Q: What does GGA-PBEsol give for the band of the symmetric N-H stretch of NH2 bonded to Ge (one mode per cell) at the reacting site after the step NH3(g) → NH2* + H* (at the two atoms of one dimer (bare Ge and bare Ge)) on otherwise H-terminated Si(001)-2×1 (computational cell 2.4 nm² in area) (remark: the product may have lower forms)?
A: The harmonic wavenumber is 3395 cm-1.

Task: estimate the RPBE at r2SCAN's lattice result for B on Si's site next to F on O's site in α-quartz SiO2 (P3221) (charge 0, C1 symmetry, local vibrational mode: the highest of 5, mainly a stretch of O-B) (remark: its lab check passed, but had no case like this).
Answer: harmonic wavenumber 1313 cm-1